{"formula": "Si dangling bond back-bonded to three N atoms near the interface of Si3N4 on the polar faces of GaN", "case": "5.1 Å into the amorphous Si3N4 from interface 2, the N face, (000-1), of GaN against Si3N4, total charge 0, reaction: Si• + HF → Si-F + H", "xc": "DFT-r2SCAN", "remark": "one path at one site in one model; not checked against measurements", "relative energy of the final state (zero: separated neutral dangling bond and HF gas molecule) [eV]": -0.66, "ΔE_rxn (separated reactants → separated products) [eV]": -0.68}